Computed values

Task: estimate the rMS-RPBEl result for an InGaAl₂O₆(0 0 1) slab in C2/c (film thickness 10.4 Å).
Answer: ionization potential (IP) 6.7 eV

Q: What does PET-MAD-S 1.6 (machine-learned potential) give for Cs₂Ca₂H₂Cl₃F in Fmmm?
A: The Hill-averaged shear modulus G_H is 18.83 GPa, the E_VRH is 46.61 GPa, the highest zone-center phonon frequency of the computed cell is 1039 1/cm, the ν_VRH is 0.237, the longitudinal wave velocity of the polycrystalline aggregate is 4.216 km/s and the aggregate shear-wave velocity V_S is 2.474 km/s.

Task: estimate the HISS result for a Ni₃Ge(1 0 0) slab in I4/mmm (film thickness 5.4 Å).
Answer: work function 4.8 eV

Q: What does HSE give for a Mg-for-Ca substitution in Ca₂SnO₄ (calcium orthostannate) in Pbam (substituted fraction x = 1/8)?
A: The computed maximum bandgap in the neighbourhood of the Fermi energy is 4.474 eV and the computed occupied-unoccupied gap is 4.474 eV.
Experiment gives undoped Ca2SnO4 (Pbam) a band gap of 5.05 eV.

Task: estimate the r2SCAN+SOC result for an Y₂AuAg₃(1 1 0) slab in P4mm (film thickness 7.8 Å) (remark: doubtful: it includes the strain energy of another functional's geometry).
Answer: surface energy σ 1.0 J m-2

Q: What does r²SCAN give for the (11-20) surface of Ca3La2 in R-3m (3.7 Å film)?
A: The work function is 2.9 eV.

Q: What does MS0 give for a Ru-for-Ir substitution in V₆IrAl in Pm3̄ (substituted fraction x = 1/4)?
A: The N(E) within ~0.4 eV of E_F is 0.839 states/eV per atom.

Q: What does r²SCAN give for an Al-for-Sb substitution in Sc₁₀Sn₃Sb₃ in P31m (substituted fraction x = 1/9)?
A: The N(E) within ~0.4 eV of E_F is 0.736 states/eV per atom.

Task: estimate the SevenNet-0 (machine-learned potential) result for a Hg-for-Zn substitution in CsAuZnTe₂ in C2/m (substituted fraction x = 1/6).
Answer: energy of substitution 0.6 eV

Task: estimate the r2SCAN+rVV10 result for the (10-10) surface of IrCo2NiGa4 in R-3m (4.7 Å film) (remark: doubtful: it includes the strain energy of another functional's geometry).
Answer: surface energy σ 1.8 J m-2

Task: estimate the GGA-PBEsol result for the (110) surface of BaSr3Cu2 in C2/m (8.3 Å film).
Answer: N(E) within ~0.2 eV of E_F 0.896 states/eV per atom

Q: What does SevenNet-0 (machine-learned potential) give for the (001) surface of Ni5Ga6 in Immm (17.8 Å film)?
A: The surface energy σ is 0.8 J m-2.

Task: estimate the HSE result for a SrSn₄(1 1 0) slab in Cmcm (film thickness 9.1 Å) (remark: doubtful: it includes the strain energy of another functional's geometry).
Answer: surface energy σ 0.5 J m-2

Task: estimate the r²SCAN result for a Si-for-P substitution in CaAg₄P₂ in Cmmm (12.5% Si doping).
Answer: lattice parameter a 4.141 Å, lattice constant b 15.09 Å, c lattice constant 4.120 Å, ⟨d_NN⟩ at the dopant site 2.226 Å and relative change in volume per atom 0.032 %

Q: What does GGA-PBEsol give for Ba₃Ca₃As₄P₂ in R32?
A: The volume per atom is 30 Å³ per atom.

Task: estimate the GGA-PBEsol result for CoCu₂ in P2/m.
Answer: net magnetic moment μ 0.5 μB/atom